DFT results

Formula & System & Theory & Remark & Result \\
\hline
Ga vacancy near the SiO$_2$ interface on both polar faces of GaN & 6.0 Å inside GaN from interface 1 (GaN Ga face (0001) against SiO$_2$), bonded to 4 N, E$_F$ at the top of the GaN valence band, μ_Ga = μ(α-Ga) & r2SCAN meta-GGA & one site in one model; the defect moves or rebonds away from this site; not checked against measurements & E^f (q = +2) 6.96 eV; E^f (q = +1) 7.26 eV \\
O at an interstitial site in amorphous Ga-Zn oxide (Ga:Zn = 1:5 at. ratio) & at a site where it sits at charge 0 as a peroxide ion, one O bonded to Zn at 2.02, 2.03 and 2.10 Å, the other O to Zn at 1.96 and 2.16 Å, E$_F$ at the CBM, referenced to ½O$_2$ & HSE06 hybrid DFT & a learned potential made the glass; not checked against measurements, and a related check on crystals missed; one site in one model & defect formation energy E^f[X^q] for q = 0 0.83 eV \\
CH$_3$O adsorbed on Ru(0001) with an F precoverage of 11.8 nm⁻² & 1.02 nm² surface supercell & rev-vdW-DF2 & this method missed its lab check on clean surfaces & formation energy E$_f$ with respect to gaseous CH$_4$, H$_2$O and H$_2$ 0.67 eV; weakening of adsorption relative to the clean surface (positive if weaker) 0.33 eV \\
Al(N(CH3)2) adsorbed on Al/Cu-terminated θ-CuAl2(101) & - & RPBE//rev-vdW-DF2 & the same calculation in rev-vdW-DF2 missed its lab check & ΔE$_f$ [Al(s), CH$_4$(g), NH$_3$(g), H$_2$(g) reference] 1.88 eV \\